## InGaNAs [R3m]
DFT-r2SCAN results
cell length a: 3.737 Å
unit-cell parameter c: 37.86 Å
crystal density: 5.951 g/cc
average nearest-neighbor distance: 2.195 Å
minimum interatomic distance: 1.956 Å

## IrScO$_{4}$(001) slab [P2$_{1}$/c, #14], 3.5 Å thick film
optPBE-vdW results
remark: doubtful: it includes the strain energy of another functional's geometry
E$_{surf}$: 1.3 J/m2